Calculated properties

1. IrIn$_6$ (P4/mmm): mBEEF (remark: doubtful) density of states within about 0.2 eV of the Fermi level 0.470 states/eV per atom